First-principles data

crystal, system, functional, remark, result
zinc selenide, "complex of a N atom occupying a Se lattice site and a Se monovacancy, minimum-energy configuration at every charge state", DFT (r2SCAN), not checked against measurements, (1+/1−) charge transition level above the VBM 1.32 eV; pressure derivative of the (+1/-1) level position above the valence-band maximum -139 meV/GPa; pressure coefficient of the energy separation from the (+1/-1) level up to the CBM 205 meV/GPa
amorphous Ga2O3, "O atom (neighbours Ga at 1.84 Å (which has 4 O), Ga at 1.87 Å (4 O), Ga at 1.94 Å (4 O)), non-defective cell, melt-quench realization 7", LAK ΔSCF on r²SCAN geometries, not checked against measurements; a learned potential made the glass, XPS chemical shift ΔEb of the O 1s level relative to its mean in the defect-free film 0.81 eV